First-principles data

At the WC level, the (10-10) surface of Ti3Co2Cu3 intermetallic in #189 (d_slab = 16.8 Å) (remark: doubtful: it includes the strain energy of another functional's geometry) shows a surface energy of 2.89 J m-2. According to PET-OMat-S (machine-learned potential), the (0 1 0) surface of Ni2CuAl4 intermetallic in #38 (d_slab = 5.5 Å) (remark: doubtful: the cells may differ in a second way, such as a distortion that only some of them made, so their differences needn't come from the stated change) has a surface energy of 1.62 J m-2. According to HSE, CuBaSbSe3 (0 1 0) in #11 (d_slab = 8.2 Å) has a surface energy of 0.30 J m-2. At the GGA-PBEsol level, the (0 1 0) surface of platinum nickel germanide PtNiGe2 in #11 (d_slab = 3.6 Å) shows a surface energy of 1.19 J m-2. According to DFT-LDA, the (0 1 0) surface of Ag3GaAl2 intermetallic in #59 (d_slab = 17.5 Å) (remark: doubtful: it includes the strain energy of another functional's geometry) has a surface energy of 1.13 J m-2. According to HISS, ZnLi2SiS4 (1 0 0) in #82 (d_slab = 13.8 Å) (remark: doubtful: it includes the strain energy of another functional's geometry) has a surface energy of 0.61 J m-2. At the r²SCAN+rVV10 level, the (100) surface of KMoPO5Cl in P4/nmm (6.4 Å film) shows a surface energy of 0.29 J m-2. At the GGA-PBEsol level, Y5P4S (1 1 0) in #87 (d_slab = 12.5 Å) shows a surface energy of 1.39 J m-2. At the HSE12s level, GaIn3NAs3 (0 1 0) in #8 (d_slab = 6.0 Å) (remark: doubtful: it includes the strain energy of another functional's geometry) shows a surface energy of 0.54 J m-2. At the r²SCAN level, the (1 1 0) surface of TiVFeCo intermetallic in #216 (d_slab = 8.2 Å) (remark: doubtful) shows a surface energy of 2.31 J m-2. According to GGA-PBEsol, the (1 1 0) surface of HfAuCuZn intermetallic in #216 (d_slab = 4.5 Å) has a surface energy of 1.52 J m-2. According to PET-OMat-S (machine-learned potential), the (10-10) surface of SrNiCu2 intermetallic in #166 (d_slab = 4.7 Å) has a surface energy of 0.99 J m-2.